Calculated properties

We ran DFT-PBEsol on hexagonal Y3CuSi2Al3 in P-62m and found that its cell volume per atom is 18.7 Å³/atom.